Compound	Symmetry	System	Functional	Remark	Surface energy per unit area [J/m^2]
Mo5B3	I4/mcm	(114) surface	r²SCAN	-	3.19
Hg₂InBr	Cmcm, orthorhombic	(110) surface plane	r2SCAN+rVV10	-	0.33
Na₃B₅O₈S	P2₁/c, monoclinic	(100) surface plane	r²SCAN	-	0.42
delta′-niobium mononitride	-	(202̄3) surface plane	PBEsol	-	2.69
BaLa2Te4	Pnma	(100) surface	r²SCAN	-	0.46
Ti2VO5	C2/c	(310) surface	r²SCAN	-	1.35
Mn₃Fe₃Si₂	R3m, rhombohedral	(112̄0) surface plane	r²SCAN	-	1.82
B2 OsAl	-	(221) surface plane	r²SCAN	-	2.74
BaNiAl₄	Pmma, orthorhombic	(001) surface plane, no spin	r²SCAN	-	0.72
TlNi₃S₃	P6₃/m, hexagonal	(134̄0) surface plane, no spin	r²SCAN	-	0.18
NaTb₃Se₄	Pm3̄m, cubic	(100) surface plane	r2SCAN+rVV10	-	0.68
CaCoOS	P63mc	(11-21) surface	r2SCAN+rVV10	may be polar	1.19
Na₂SnTeO₆	P2₁/c, monoclinic	(111) surface plane	r²SCAN	-	1.43
Cu₉In₁₁Se₂₀	I4̄, tetragonal	(101) surface plane	r²SCAN	-	0.31
Rb₂HgF₄	I4/mmm, tetragonal	(101) surface plane	r²SCAN	-	0.26
TiVCu2	P4/nmm	(110) surface	r²SCAN	-	1.99